[HSE] SrCuO2 (Cmcm): largest spin moment on one atom = 0.715 μB
[LDA] potassium barium tantalum oxide (K2BaTa2O7) (I4/mmm), at the lattice parameters of K2SrTa2O7: mean electron mass = 0.41 m_e
[GGA-PBEsol] Ca2Ni4AgBi3 intermetallic (P-4m2): density of states within about 0.2 eV of the Fermi level = 0.558 states/eV per atom
[MACE-MPA-0 (machine-learned potential)] Ti4Mn3Rh intermetallic (P4/mmm): elastic constant C44 = 57.83 GPa, Poisson's ratio (Hill average) = 0.314, longitudinal speed of sound in a polycrystal = 6.201 km/s, transverse speed of sound in a polycrystal = 3.231 km/s, elastic Debye temperature = 450.9 K
[GGA-PBEsol] AmCl3 (americium(III) chloride) (P6_3/m): bulk modulus = 38 GPa
[r²SCAN] MnRu2PtNi4 (P4/mmm) (remark: doubtful): shear modulus (Hill average) = 82.23 GPa, Young's modulus (Hill average) = 215.0 GPa, elastic constant C11 = 248.0 GPa, elastic constant C12 = 155.0 GPa, elastic constant C13 = 149.3 GPa, elastic constant C33 = 271.1 GPa
[G0W0+BSE] SiH4 (silane) (C2/c), external pressure of 2 GPa: binding energy of the lowest direct exciton = 0.869 eV, energy of the lowest bright exciton = 8.213 eV, refractive index at 589 nm with excitons = 1.749
[HSE06+D3(BJ)] C8H9N3O2S2 (P-1): bulk modulus = 13 GPa
[LDA] TiNiAl (P63/mmc), on the lattice of TiPdAl: density of states within about 0.2 eV of the Fermi level = 0.750 states/eV per atom, largest spin moment on one atom = 0.000 μB
[PET-OMat-S (machine-learned potential)] AgC4CuN6 (Amm2), +2% equibiaxial strain in (001) (remark: doubtful: it relaxed to a cell whose proportions differ from the given one's by over 8%): energy relative to the unstrained cell = 1.039 meV/atom, mean in-plane stress, positive in tension = 0.447 GPa
[GGA-PBEsol] AgAuCu4 intermetallic (C2/m): volume = 13.4 Å³/atom
[GGA-PBEsol] CoB (cobalt monoboride) (I4_1/amd), +1% equibiaxial strain in (001) (remark: doubtful: the average over energy may be far from the value at the Fermi level itself, and can even change the other way): density of states within about 0.2 eV of the Fermi level = 0.717 states/eV per atom
[SOGGA] CSe2 (carbon diselenide) (P4_2/mnm), external pressure of 2 GPa (remark: doubtful): mean electron mass = 0.71 m_e
[PET-MAD-S 1.6 (machine-learned potential)] Ti3MoAl2 intermetallic (Cmmm), -3% equibiaxial strain in (100): energy relative to the unstrained cell = 23.78 meV/atom, mean in-plane stress, positive in tension = -8.485 GPa
[r²SCAN] silver zirconium fluoride (Ag7Zr6F31) (R-3), uniaxial strain ∥ [11-20]: -0.5%: energy relative to the unstrained cell = 0.086 meV/atom, uniaxial stress, positive in tension = -0.429 GPa
[rSCAN] CaGe3Ni3O12Si (R-3): net moment = 0.30 μB/atom